Computed values

Task: estimate the r2SCAN result for NiCoTe2 (P-3m1).
Answer: calculated band gap 0.00 eV

Task: estimate the HSE06 result for Ag2InAlSeS3 (P1).
Answer: calculated band gap 2.09 eV

Q: What does HSEsol give for Ga7Al8GeSb16 (P1)?
A: The calculated band gap is 0.00 eV.

Q: What does DD-RSH-CAM with spin-orbit coupling give for Ba6Sc2Al4O15 (Cc)?
A: The calculated band gap is 6.74 eV.